DFT results

Compound; Symmetry; Method; Remark; Result
Pm-3m BaNbO3(100) on Fm-3m NaF(100); -; r2SCAN+rVV10; -; "shortest nearest-neighbour distance across the interface 2.24 Å; interface dipole potential 1.09 eV"
trigonal MgO2H2(0001) deposited on cubic CdS(111)A; -; r2SCAN+rVV10 with HSE06 band edges; -; "Ev(MgO2H2) - Ev(CdS) -1.48 eV; Ec(MgO2H2) - Ec(CdS) 2.96 eV"
F-43m GaAs(111)B on R-3m GaGeTe(0001); -; r2SCAN+rVV10 with HSE06 band edges; -; "Ev(GaAs) - Ev(GaGeTe) 0.608 eV; Ec(GaAs) - Ec(GaGeTe) 1.11 eV"
NiAs-type zirconium monotelluride; -; r2SCAN; -; ΔHf -1.0 eV atom⁻¹
cubic Ge(111) grown on monoclinic V2O5(001); -; r2SCAN+rVV10; -; "separation work 1.21 J/m²; shortest nearest-neighbour distance across the interface 1.85 Å; interface dipole potential -2.52 eV"
GaP0.4375Sb0.5625/AlP on a (001) GaAs substrate; -; HSE06 with spin–orbit coupling; -; "Ec(AlP) - Ec(GaP0.4375Sb0.5625) -0.643 eV; Ev(GaP0.4375Sb0.5625) - Ev(AlP) 1.46 eV; calculated band gap Eg of GaP0.4375Sb0.5625 1.07 eV; calculated band gap Eg of AlP 1.89 eV"
cubic CdS(100) grown on SnSe(010) [Cmcm]; -; r2SCAN+rVV10; -; "separation work 0.469 J/m²; shortest nearest-neighbour distance across the interface 2.84 Å; interface dipole potential 0.484 eV"
interface between Fe(110) and Ga2O3(100) (β-gallia structure); -; r2SCAN+rVV10; this method failed a lab check: a work of adhesion's change between two substrates; "ideal work of separation (W_sep) 1.19 J/m²; Wad (capped at 2γ_metal) 1.19 J/m²; wetting angle 125 degrees"
face-centered cubic Au(100) grown on cubic CdTe(100); -; r2SCAN+rVV10; -; "shortest nearest-neighbour distance across the interface 2.71 Å; interface dipole potential -0.461 eV"
orthorhombic MoO3(100) grown on hexagonal MoS2(0001); -; r2SCAN+rVV10; -; "separation work 0.278 J/m²; shortest nearest-neighbour distance across the interface 3.07 Å; interface dipole potential 1.44 eV"
WTa3CN3; #25; r2SCAN; -; "G 267 GPa; elastic modulus 646 GPa"
Fm-3m NaBr(110) on F-43m CdTe(110), fit 2; -; r2SCAN+rVV10 with HSE06 band edges; -; "Ev(NaBr) - Ev(CdTe) -1.98 eV; Ec(NaBr) - Ec(CdTe) 2.07 eV"
face-centered cubic Au(111) grown on H-phase Ti2AlN(0001); -; r2SCAN+rVV10; -; "separation work 4.90 J/m²; shortest nearest-neighbour distance across the interface 2.76 Å; contact potential difference Φ(Au) − Φ(Ti2AlN) 0.268 eV"
cubic NaF(100) grown on defect chalcopyrite ZnIn2Te4(100); -; r2SCAN+rVV10; -; "separation work 0.117 J/m²; shortest nearest-neighbour distance across the interface 3.03 Å; interface dipole potential -0.382 eV"
CdSrPF; #129; an estimate of the branch point (r2SCAN+rVV10); -; charge neutrality level above the VBM 0.02 eV
rhombohedral AlF3(01-12) deposited on α-GaF3(01-12); -; r2SCAN+rVV10 with HSE06 band edges; -; "Ev(AlF3) - Ev(GaF3) 0.216 eV; Ec(AlF3) - Ec(GaF3) 3.20 eV"